Computed values

AM05 predicts that Mn2IrRh2PtAl2 (space group P-4m2) has a V/N of 13.5 Å3/atom. r2SCAN predicts that As$_2$BiLa$_4$Te (space group P2/m, #10) has a ρ$_{calc}$ of 6.653 g/cm³, an average nearest-neighbor distance ⟨d$_{NN}$⟩ of 3.142 angstrom, a lattice parameter along the a axis of 7.774 angstrom, a b lattice parameter of 4.493 angstrom, a unit cell dimension c of 7.885 angstrom and a lattice angle β of the conventional cell of 109.2 degrees. PET-MAD-S 1.6 (machine-learned potential) predicts that Cd4Cu3 (space group I4/mmm) has a shear modulus (VRH average) of 21.13 GPa, a VRH-averaged elastic modulus E of 58.38 GPa, a c$_{11}$ of 100.1 GPa, a c$_{12}$ of 80.05 GPa, a c$_{13}$ of 74.85 GPa and a c$_{33}$ of 86.65 GPa. PET-OMat-S (machine-learned potential) gives stannite Cu2HgSnTe4 (-1.2% uniaxial strain along [001]) an elastic strain energy of 0.385 meV/atom and a uniaxial stress σ (positive in tension) of -0.317 GPa. r²SCAN+D3(BJ) predicts that Br$_2$H$_2$Sn (space group C2/c, #15) (remark: doubtful) has a directionally averaged hole effective mass (harmonic mean) of 1.851 m_e. PBEsol gives Cu4AgAl5 (space group P4/mmm) an average DOS within approximately ±0.2 eV of the Fermi level of 0.336 states/eV per atom. r²SCAN+rVV10 predicts that Mo4Se3Te5 (space group Cm) has a lattice parameter along the a axis of 28.45 angstrom, a b lattice parameter of 3.455 angstrom, a unit cell dimension c of 5.980 angstrom, a ρ$_{calc}$ of 7.257 g/cm³, an average nearest-neighbor distance ⟨d$_{NN}$⟩ of 2.612 angstrom and a lattice angle β of the conventional cell of 101.5 degrees. PBEsol predicts that intermetallic IrPtCu$_3$Al$_5$ (space group P4mm, #99) has a V/N of 13.4 Å3/atom. MACE-MPA-0 (machine-learned potential) gives barium ruthenium antimonide (BaRu$_2$Sb$_2$) (space group I4/mmm, #139) a formation enthalpy of -0.45 eV per atom. OFR2 gives C$_8$H$_{16}$N$_2$O$_8$S$_2$ (space group P$\bar{1}$, #2) ([001] axis strained uniaxially by -1.5%) a calculated smallest valence-to-conduction band gap at the same k-point of 3.472 eV. LDA predicts that MnPd5As (space group P4/mmm) (spins parallel) has an average DOS within approximately ±0.4 eV of the Fermi level of 0.334 states/eV per atom, a DOS spin polarization near E$_F$ of 41.17 % and a maximum local spin moment of 3.946 μB. r2SCAN gives RbZn2Cl5 (space group C2) a V/N of 27.8 Å3/atom.